Computed values

| crystal | theory | result |
|---|---|---|
| W Σ9(114) GB (structure 2) + B_i (site 1) | PET-MAD (a learned potential) | segregation energy per point defect -3.42 eV; grain boundary excess volume 0.398 angstrom |
| S-decorated (10-15) grain boundary of Ru (interstitial site no. 1) | r²SCAN | segregation energy per point defect -2.13 eV; E$_{GB}$ 0.869 J m-2; grain boundary excess volume 0.542 angstrom; RA 0.6289 fΩ m² |
| Σ7(123) Co GB (form 2) + S_i (site 1) + B_i (site 2) + B_i (site 3) | PET-OMATPES (a learned potential) | segregation energy per point defect -1.65 eV; E$_{GB}$ -1.89 J m-2; grain boundary excess volume 1.02 angstrom |
| Σ27(552) Mo GB with S_i in cavity 1 | PET-MAD (a learned potential) | segregation energy per point defect -2.22 eV; E$_{GB}$ 1.00 J m-2; grain boundary excess volume 0.499 angstrom |